With r2SCAN, with a core hole, we obtain for tetragonal La₂O₂(SO₄) (lanthanum oxysulfate) (#121) (element: O) an average O 1s binding energy (core-hole method) of 528.80 eV and a maximum O 1s BE difference between sites of 2.44 eV.
With r2SCAN, with a core hole, we obtain for K3NaW2O8 (P-3m1) (element: O) an average O 1s binding energy (core-hole method) of 528.11 eV and a maximum O 1s BE difference between sites of 0.23 eV.
With r2SCAN, with a core hole, we obtain for KC2O3F3 (P1) (element: O) an average O 1s binding energy (core-hole method) of 531.27 eV and a maximum O 1s BE difference between sites of 2.79 eV.
With r2SCAN, with a core hole, we obtain for trigonal Sr₁₉V₁₂O₄₉ (#143) (element: O) an average O 1s binding energy (core-hole method) of 529.69 eV and a maximum O 1s BE difference between sites of 3.72 eV.